When a zircon-type HfSiO4(110)/tetragonal LaOF(001) junction is calculated with r²SCAN+rVV10, the work of separation is 1.57 J/m², the shortest distance across is 2.05 Å and the interface dipole is 1.28 eV.

We ran r²SCAN+rVV10 on a cubic PbTe(100)/cubic RbCl(100) junction and found that its work of separation is 0.351 J/m², its shortest distance across is 3.43 Å and its interface dipole is 0.934 eV.

We ran r²SCAN+rVV10 on R-3m B6O(01-12) on P42/nmc HfO2(100) and found that its work of separation is 2.86 J/m², its shortest distance across is 1.44 Å and its interface dipole is 1.62 eV.

We ran r²SCAN with HSE06 band edges on NiSi deposited on BP(001) (remark: this method failed a lab check: a barrier's change between two contacts on one III–V crystal; this method failed a lab check: a barrier's change between two nitrides or other such compounds on Si or Ge) and found that its electron barrier is 1.36 eV and its hole barrier is 0.583 eV.